Calculations on half-Heusler CuMgSb with r²SCAN yield an absorption of a small sphere in water (400 to 700 nm) of 4.2 μm²/μm³ and an absorption of a small sphere in water (700 to 1350 nm) of 0.84 μm²/μm³.
With r²SCAN, we obtain for Au2Pd3Sc2 (C2/m) an interband ε2 (0.5 eV) of 52, an interband ε2 (0.75 eV) of 32, an interband ε2 (1 eV) of 30, an interband ε2 (1.25 eV) of 23, an interband ε2 (1.5 eV) of 19 and an interband ε2 (2 eV) of 16.
With r²SCAN, we obtain for HgCu2F4 (C2/c) a magnetic moment of 0.24 μB per atom.
With r2SCAN+rVV10, we obtain for Bi2Po2S (R-3m) a field gradient Vzz (Bi) of -0.92 ×10²¹ V/m², a field gradient's asymmetry (Bi) of 0.00, a quadrupole coupling size (Bi) of 9.38 MHz, a highest NQR line (Bi) of 1.56 MHz, a field gradient Vzz (Po) of 8.17 ×10²¹ V/m² and a field gradient's asymmetry (Po) of 0.00.
With r²SCAN, we obtain for Y3GeSe2 (P-3m1) a states at the Fermi level per eV per atom of its element (Y 4d) of 0.44, a states at the Fermi level per eV per atom of its element (Ge 4s) of 0.003, a states at the Fermi level per eV per atom of its element (Ge 4p) of 0.13 and a states at the Fermi level per eV per atom of its element (Se 4p) of 0.064.
Calculations on IrCoV (P63/mmc) with r2SCAN + SOC yield a magnetic anisotropy constant of 14.8 MJ/m³ and a magnetic anisotropy energy of 1.7 meV per magnetic atom.
Calculations on PtNiTa2 (P4mm) with r²SCAN yield a states at Fermi level with spin-orbit coupling of 0.45 per eV per atom and a cohesive energy with spin-orbit coupling of 6.66 eV/atom.
Calculations on Ca2CoSbO6 (P21/m) with r2SCAN+U yield a mean Bader charge (Ca) of 1.61 e, a mean Bader charge (Co) of 1.75 e, a mean Bader charge (Sb) of 3.06 e and a mean Bader charge (O) of -1.34 e.
With r²SCAN, we obtain for Al2TaSc (Pmmm) a permittivity at 633 nm (ε1) of 0.37 and a permittivity at 633 nm (ε2) of 18.
Calculations on CuPd12Y4 (Im-3m) with r²SCAN yield a formation energy of -0.80 eV per atom.
Calculations on C13H19N3O5 (P21) with HSE yield a computed band gap of 4.17 eV.
Calculations on CuLaSrSe2S (Cmcm) with r2SCAN + SOC yield a r2SCAN gap with the coupling of 1.47 eV.
With r2SCAN+U, we obtain for Cr3O6H (Cm) a magnetisation of 0.88 T and a spin polarisation at Fermi level of 100 %.
Calculations on ThNa4S4 (C2/m) with r2SCAN + SOC yield a valence spin splitting of 0.00 meV, a valence spin splitting coefficient α of 0.00 eV Å, a conduction spin splitting of 0.00 meV and a conduction spin splitting coefficient α of 0.00 eV Å.
Calculations on DyTbNa2Te4 (P2/m) with r2SCAN+rVV10 yield a nearest neighbours (Dy–Te) of 3.08 Å, a nearest neighbours (Tb–Te) of 3.09 Å and a nearest neighbours (Na–Te) of 3.20 Å.
Calculations on Ni3Cu (I4/mmm) with r²SCAN yield a daylight through a 10 nm film of 24 %, a width of hyperbolic range of 0.00 eV and a mean interband ε2 from 800 to 2500 nm of 48.
Calculations on Pd9Cr2Sb (P4/mmm) with r²SCAN yield a mean Bader basin volume (Cr) of 10.9 Å³, a mean Bader basin volume (Pd) of 16.1 Å³ and a mean Bader basin volume (Sb) of 16.6 Å³.
Calculations on tetrafluorobenzene (C2/c) with r2SCAN+rVV10 yield an electron mass (at 19° from the normal to the bc plane) of 1.5 m_e, an electron mass (at 19° from c) of 2.4 m_e and an electron mass (along b) of 17 m_e.
Calculations on CeCl6F2 (P-1) with r2SCAN+rVV10 yield an electron effective mass of 33.00 electron masses.
Calculations on RhMn2Cr (P4/mmm) with r²SCAN yield an absorption of a small sphere in water (400 to 700 nm) of 12 μm²/μm³ and an absorption of a small sphere in water (700 to 1350 nm) of 4.9 μm²/μm³.
Calculations on PdNi4 (Immm) with r²SCAN yield a bulk modulus of 206 GPa.
With r2SCAN+rVV10, we obtain for PtLa2Se (R-3m) a nearest neighbours (La–Pt) of 2.96 Å and a nearest neighbours (La–Se) of 3.14 Å.
Calculations on AuPd2Sc2 (P4/mbm) with r²SCAN yield a mean Bader basin volume (Sc) of 10.7 Å³, a mean Bader basin volume (Pd) of 21.9 Å³ and a mean Bader basin volume (Au) of 25.4 Å³.
With r2SCAN+rVV10, we obtain for RbPH (P1) an electron mass (at 9° from a) of 0.48 m_e, an electron mass (at 12° from [1−1−1]) of 0.56 m_e and an electron mass (at 3° from [01−1]) of 0.60 m_e.